Computed values

Compound, System, Method, Remark, Thermochemical threshold energy at 0 K [eV]
gas-phase dissociative electron attachment e⁻ + GaMe(dmae) → Ga(dmae) + CH3⁻, dmae: 2-dimethylaminoethoxo, PBE0-D3(BJ)//ωB97X-D3(BJ), not checked against measurements, 1.17
"dissociative electron ionisation of an isolated CoO2 molecule into CoO⁺, atomic oxygen and 2 outgoing electrons", -, r2SCAN-D4//ωB97X-D3(BJ), not checked against measurements; a ground state's spin is unsure, 12.52